Calculated properties

Compound	Space group	System	Theory	Highest long-lived on-site d-electron moment in the paramagnetic (PM) phase [μB]	Maximum equal-time d-shell moment [μB]	Quasiparticle mass enhancement
Hf$_2$SnV$_2$S$_{10}$	P$\bar{3}$m1	fixed Hf$_2$SnV$_2$Se$_{10}$ cell	PBEsol+DMFT	1.161	1.964	2.189